DFT results

EAM (force field) predicts that D022 Al3Mo (remark: doubtful: it relaxed to a cell whose proportions differ from the given one's by over 8%) has a Hill shear modulus of 20.03 GPa, a VRH Young's modulus of 53.50 GPa, a single-crystal elastic constant C11 of 75.52 GPa, a single-crystal elastic constant C12 of 47.48 GPa, a single-crystal elastic constant C13 of 44.50 GPa and a single-crystal elastic constant C33 of 66.29 GPa.
PBEsol gives Be4SeS3 in P-43m, cubic a CBM effective mass of 0.34 mₑ.
PBEsol gives ZrSi7C5Ge3 in Pm, monoclinic an average distance from the Zr site to its first coordination shell of 2.512 Å.
LDA gives Zn4TeSSe2 in P3m1, trigonal (-2% (0001) biaxial strain) (remark: doubtful: the gap is so narrow that the bands may be inverted) a CBM effective mass of 0.11 mₑ.
SevenNet-0 (machine-learned potential) gives Sn2CSi5 in P-42m, tetragonal a bulk elastic modulus of 75 GPa.
PBEsol gives TiSiC2 in P3m1 an E_f of -0.14 eV atom⁻¹.
PBE gives ScInN2 in P4/mmm a Hill shear modulus of 111.5 GPa, a VRH Young's modulus of 276.5 GPa, a single-crystal elastic constant C11 of 354.2 GPa, a single-crystal elastic constant C12 of 66.92 GPa and a single-crystal elastic constant C13 of 120.1 GPa.
RPBE predicts that Pb2MnBa in I4/mmm, tetragonal has a calculated energy band gap of 0.00 eV.
PBE gives Ga5P4As in I-4m2, tetragonal an E_f of -0.40 eV atom⁻¹.
LDA predicts that γ′-Fe4C has a DOS at EF of 1.252 states/eV per atom, an electron spin polarization in an energy window around EF of -77.18 % and a largest on-site spin moment of 2.971 μ_B.
r2SCAN predicts that hexagonal TaSi2 has a density of states within about 0.2 eV of the Fermi energy of 0.314 states/eV per atom.
LAK predicts that Al7N2P3As2 in Imm2, orthorhombic (uniaxial strain ∥ [001]: +3%) has a calculated energy band gap of 0.59 eV.
SevenNet-l3i5 (machine-learned potential) gives Nb4RbO5F in P4/mmm, tetragonal a volume per atom of 13.9 Å³/atom.
PBEsol gives vacancy-ordered double perovskite Cs2TeCl6 ((001) biaxial strain, ε∥ = +2%, ε⊥ = 0) a calculated Eg (direct) of 2.829 eV.
PBE gives Al6Zr3Hf3C10 in P3m1, trigonal (+3% (11-20) biaxial strain) a volume per atom of 12.7 Å³/atom.
PBE predicts that Sn2Ni3Sb2 in C2/m, monoclinic has a calculated energy band gap of 0.00 eV.